[r2SCAN] diamond-cubic Ge in Fd-3m, substitutional Rh, using measured cell parameters, net charge -1 (remark: such values missed their lab check; one k-point can split like atoms by about 0.3 eV): initial-state Ge 2p core-level binding energy shift relative to the pristine crystal, averaged over 2 atoms at 4.1 Å from the defect center (lower value of 2 inequivalent site types at that distance) = -0.31 eV, average initial-state Ge 2p core-level shift (CLS, binding-energy scale) from pristine bulk for 2 atoms in the shell 4.1 Å from the defect center, higher in value of the shell's 2 environments = -0.21 eV, initial-state Ge 2p core-level shift (CLS) in binding energy vs. pristine bulk, mean over 2 atoms 4.2 Å from the defect centre = -0.45 eV